Calculated properties

Formula	System	Method	Remark	Result
normal C-O bond in the near-interface region of the SiO2/4H-SiC(1-100) stack	0.4 Å into the amorphous SiO2 from interface 1, total charge 0, reaction: C-O + H2O → C-OH + H-O	r²SCAN + transition-state theory with a kT/h prefactor	one path at one site in one model; may include a change elsewhere in the stack; the reactants have a lower arrangement; not checked against measurements	log10 of the zero-point-corrected forward rate per second (at 125 °C) -9.7; log10 of the zero-point-corrected forward rate per second (at 400 °C) -0.3
regular Si–O bond near the SiO2/Si0.75Ge0.25(001) interface, with the Si0.75Ge0.25 strained to Si	0.8 Å into the amorphous SiO2 from interface 1, total charge 0, reaction: among the atoms of Si-O + HCl, a step that breaks Cl-H and forms Si-Cl and O-H	r²SCAN+rVV10 + transition-state theory with a kT/h prefactor	one path at one site in one model; a more direct path may be much lower; not checked against measurements	log10 of the zero-point-corrected forward rate per second (at 125 °C) -4.7; log10 of the zero-point-corrected forward rate per second (at 400 °C) 2.7
O vacancy near the SiO2/Al0.25Ga0.75N interface, polar faces of Al0.25Ga0.75N	5.9 Å into the amorphous SiO2 from interface 1, the metal face, (0001), of Al0.25Ga0.75N against SiO2, total charge 0, reaction: among the atoms of Si-Si + H2, a step that breaks H-H and forms Si-H and Si-H	r²SCAN+rVV10 + transition-state theory with a kT/h prefactor	one path at one site in one model; a more direct path may be much lower; may include a change elsewhere in the stack; the reactants have a lower arrangement; not checked against measurements	log10 of the zero-point-corrected forward rate per second (at 125 °C) -6.7; log10 of the zero-point-corrected forward rate per second (at 400 °C) 1.5
near-interface dangling-bond defect on a Si atom bonded to three O atoms, in SiO2 on (001) silicon (model 2)	2.6 Å into the amorphous SiO2 from interface 1, total charge 0, reaction: Si-F + H2O → Si-OH + HF	RPBE + transition-state theory with a kT/h prefactor	one path at one site in one model; not checked against measurements	log10 of the zero-point-corrected forward rate per second (at 125 °C) -9.6; log10 of the zero-point-corrected forward rate per second (at 400 °C) -0.2; log10 of the zero-point-corrected reverse rate per second (at 125 °C) 4.7; log10 of the zero-point-corrected reverse rate per second (at 400 °C) 8.3
Si-centred dangling bond with mixed Si₂Ge back-bonding near SiO2 on Si-strained Si0.5Ge0.5(001)	0.8 Å into the Si0.5Ge0.5 from interface 2, total charge 0, reaction: Si-H + H2O → Si-OH + H2	RPBE + transition-state theory with a kT/h prefactor	one path at one site in one model; not checked against measurements	log10 of the zero-point-corrected forward rate per second (at 125 °C) 0.7; log10 of the zero-point-corrected forward rate per second (at 400 °C) 5.9; log10 of the zero-point-corrected reverse rate per second (at 125 °C) -3.3; log10 of the zero-point-corrected reverse rate per second (at 400 °C) 3.6
V_O defect in the vicinity of the interface between Al2O3 and the As-terminated (001) surface of In0.5Ga0.5As	5.2 Å into the amorphous Al2O3 from interface 1, the upper As-terminated (001) face of In0.5Ga0.5As against Al2O3, total charge 0, reaction: the O vacancy + H2 → 2 H on its cations	r²SCAN + transition-state theory with a kT/h prefactor	one path at one site in one model; not checked against measurements	log10 of the zero-point-corrected forward rate per second (at 125 °C) 7.8; log10 of the zero-point-corrected forward rate per second (at 400 °C) 10.1; log10 of the zero-point-corrected reverse rate per second (at 125 °C) -10.3; log10 of the zero-point-corrected reverse rate per second (at 400 °C) -0.6
regular germanium-germanium bond near the interface of GeO2 with (001) germanium (structural model 2)	0.0 Å into the Ge from interface 1, total charge 0, reaction: Ge-Ge + H2O → Ge-OH + H-Ge	r²SCAN + transition-state theory with a kT/h prefactor	one path at one site in one model; the bonds that change differ from those named; not checked against measurements	log10 of the zero-point-corrected forward rate per second (at 125 °C) -7.3; log10 of the zero-point-corrected forward rate per second (at 400 °C) 1.2; log10 of the zero-point-corrected reverse rate per second (at 125 °C) 0.7; log10 of the zero-point-corrected reverse rate per second (at 400 °C) 5.9
N3≡Ga• dangling bond near the HfO2/GaN(0001) interface	0.7 Å into the GaN from interface 1, the Ga face, (0001), of GaN against HfO2, total charge 0, reaction: Ga-H → bare Ga + H on a nearby anion	r²SCAN + transition-state theory with a kT/h prefactor	one path at one site in one model; not checked against measurements	log10 of the zero-point-corrected forward rate per second (at 125 °C) -12.9; log10 of the zero-point-corrected forward rate per second (at 400 °C) -2.1
near-interface Ge dangling bond with three Ge back-bonds at SiO2/Ge(001)	1.1 Å into the Ge from interface 2, total charge 0, reaction: Ge• + H2O → Ge-OH + H	LC-ωPBE + transition-state theory with a kT/h prefactor	one path at one site in one model; the released atom ends up bonded, not free; a higher saddle may be missing; not checked against measurements	log10 of the zero-point-corrected forward rate per second (at 125 °C) -7.2; log10 of the zero-point-corrected forward rate per second (at 400 °C) 1.2; log10 of the zero-point-corrected reverse rate per second (at 125 °C) 3.7; log10 of the zero-point-corrected reverse rate per second (at 400 °C) 7.7
regular O atom near the interface of amorphous SiO2 on rutile SnO2(101)	5.8 Å into the amorphous SiO2 from interface 1, total charge +1, reaction: O-H → H on another O, sought towards the channel's middle	HISS + transition-state theory with a kT/h prefactor	one path at one site in one model; not checked against measurements	log10 of the zero-point-corrected forward rate per second (at 125 °C) 6.7; log10 of the zero-point-corrected forward rate per second (at 400 °C) 9.5; log10 of the zero-point-corrected reverse rate per second (at 125 °C) 0.3; log10 of the zero-point-corrected reverse rate per second (at 400 °C) 5.7